Computed values

compound & space group & functional & remark & result \\
\hline
SrAs2P & No. 12 & r2SCAN meta-GGA & - & elastic constant (C44) 7.2 GPa; elastic constant (C55) 31.9 GPa; elastic constant (C66) 37.6 GPa; elastic constant (C15) -4.0 GPa; elastic constant (C25) 2.3 GPa; elastic constant (C35) 8.0 GPa \\
Ba2Nb2O7 & No. 36 & r2SCAN meta-GGA & - & elastic constant (C11) 270 GPa; elastic constant (C12) 45.0 GPa; elastic constant (C13) 109 GPa; elastic constant (C22) 113 GPa; elastic constant (C23) 5.9 GPa; elastic constant (C33) 104 GPa \\
Hg2OCl & C2/c & r2SCAN+rVV10 & elastically unstable & elastic constant (C46) -1.2 GPa \\
Mg2AgGa & P4/mmm & r2SCAN meta-GGA & - & elastic constant (C11) 71.7 GPa; elastic constant (C12) 59.6 GPa; elastic constant (C13) 55.8 GPa; elastic constant (C33) 72.8 GPa; elastic constant (C44) 46.4 GPa; elastic constant (C66) 36.8 GPa \\